orthorhombic MgSiN2 (Pna21), (100) surface by HSE06, as a correction to r2SCAN → E$_{vac}$ − E$_C$ (HSE06) 0.67 eV, ionisation energy (IE) of the most stable crystal face calculated with HSE06 6.20 eV
CuHgTe$_2$ (No. 122) by r2SCAN+rVV10 → ρ 7.44 g/cm³, E$_{compound}$ − E$_{competing}$ phases 27 meV/atom, cohesive energy of the solid 2.56 eV/atom, N(E$_F$) 0.61 per eV per atom
InAl$_2$N$_3$ (No. 186), (10$\bar{1}$0) slab by r2SCAN+rVV10 → depth of the conduction band minimum below the vacuum level in semilocal DFT 3.46 eV, IE (semilocal DFT) 5.16 eV
FeC3O3S (P-1), (001) surface by the study of adsorption in HSE06+D4 (starting from r2SCAN+rVV10's structures) → HSE06+D4 adsorption energy of hydrogen 0.52 eV
Nb$_4$W$_2$Mo$_3$ (No. 164) by r2SCAN → elongation of the Wulff shape 1.02, degree of flatness of the equilibrium particle shape 1, average surface energy γ$_{avg}$ of the Wulff particle 2.98 J/m², E$_{form}$ (5 nm NP) 0.297 eV/atom, sphericity of the Wulff shape 0.96
monoclinic copper(II) oxide (No. 15) by r2SCAN+U → stabilisation energy of spiral magnetic order with respect to the lowest-energy collinear order 0.0 meV per magnetic atom, twist rate of the spin spiral 0 ° per nm, angular deviation δθ from collinearity for the nearest twisted spin pair in the magnetic spiral 0.00 °
Pd$_{15}$AgSn$_4$ (No. 123) by r2SCAN → ρ 11.37 g/cm³, E$_{compound}$ − E$_{competing}$ phases 19 meV/atom, cohesive energy of the solid 4.27 eV/atom, N(E$_F$) 0.59 per eV per atom
AgCuHgSiSe$_4$ (No. 82) by r2SCAN+rVV10 → calculated bandgap 0.2 eV